r2SCAN + spin-orbit coupling gives VRuRhGe (#119) a magnetocrystalline anisotropy K of 0.11 MJ/m³ and a MAE of 0.076 meV per magnetic atom. r2SCAN + spin-orbit coupling gives YZr2Co2 (#139) a magnetocrystalline anisotropy K of -0.037 MJ/m³ and a MAE of -0.011 meV per magnetic atom. r2SCAN + spin-orbit coupling gives Co3GaAl2 (#123) a magnetocrystalline anisotropy K of 0.14 MJ/m³ and a MAE of 0.020 meV per magnetic atom. r2SCAN + spin-orbit coupling predicts that Ga2AlVO6 (C2/c) has a magnetocrystalline anisotropy K of 0.0051 MJ/m³ and a MAE of 0.0033 meV per magnetic atom. r2SCAN + spin-orbit coupling predicts that Zr3Fe4Ge2 (#189) has a magnetocrystalline anisotropy K of 0.24 MJ/m³ and a MAE of 0.055 meV per magnetic atom. r2SCAN + spin-orbit coupling predicts that Ti3Mn2Ru (#123) has a magnetocrystalline anisotropy K of -0.14 MJ/m³ and a MAE of -0.037 meV per magnetic atom. r2SCAN + spin-orbit coupling gives V2Ni3Rh3 (#47) a magnetocrystalline anisotropy K of 0.070 MJ/m³ and a MAE of 0.0086 meV per magnetic atom. r2SCAN + spin-orbit coupling predicts that FeNi7Pd2 (#10) has a magnetocrystalline anisotropy K of 0.73 MJ/m³, a MAE of 0.067 meV per magnetic atom, an anisotropy field of 2.1 T, a magnetic hardness parameter √(K/(μ₀M_s²)) of 1.10 and a theoretical limit of the magnetic energy product (BH)_max of 150 kJ/m³.